Within r²SCAN, the (110) surface of AgIn4Y5 (P4/mmm) (d_slab = 10.0 Å) is found to have a density of states within about 0.2 eV of the Fermi energy of 0.690 states/eV per atom.

Within GGA-PBEsol, the (010) surface of CHf4N (Cmmm) (d_slab = 3.8 Å) is found to have a density of states within about 0.2 eV of the Fermi energy of 0.930 states/eV per atom.

Ta4NbC4 (I4/m) was studied in r²SCAN, where its density of states within about 0.2 eV of the Fermi energy equals 0.323 states/eV per atom.

The (100) surface of Ba2ScO4 (I4/mmm) (8.3 Å film) was studied in GGA-PBEsol, where its density of states within about 0.2 eV of the Fermi energy equals 1.077 states/eV per atom.

The (10-10) surface of Al3Ir2NiY3 (P-62m) (d_slab = 6.0 Å) was studied in HSE, where its density of states within about 0.2 eV of the Fermi energy equals 0.559 states/eV per atom.

The (001) surface of Sc2InN (Cmcm) (11.2 Å film) was studied in AM05, where its density of states within about 0.2 eV of the Fermi energy equals 0.599 states/eV per atom.

Within r2SCAN+D3(BJ)-ATM, the (010) surface of RuAgO4 (P-1) (14.4 Å film) is found to have a density of states within about 0.2 eV of the Fermi energy of 0.367 states/eV per atom.

The (010) surface of Au4Ba3Cu2 (C2/m) (d_slab = 4.6 Å) was studied in r²SCAN, where its density of states within about 0.2 eV of the Fermi energy equals 0.424 states/eV per atom.

L12 Co3V was studied in HSE, where its density of states within about 0.2 eV of the Fermi energy equals 0.305 states/eV per atom and its average band velocity magnitude at EF equals 4.540 10⁵ m/s.

The (001) surface of BaIrIn2 (Cmcm) (8.1 Å film) was studied in BEEF-vdW, where its density of states within about 0.2 eV of the Fermi energy equals 0.688 states/eV per atom.

The (10-10) surface of Co2CuTi3 (P-3m1) (d_slab = 3.6 Å) was studied in GGA-PBEsol, where its density of states within about 0.2 eV of the Fermi energy equals 1.185 states/eV per atom and its largest on-site spin moment equals 0.000 μ_B.

Within r²SCAN, Sc2PtSn (P4/mmm) is found to have a density of states within about 0.2 eV of the Fermi energy of 0.508 states/eV per atom and an average band velocity magnitude at EF of 4.963 10⁵ m/s.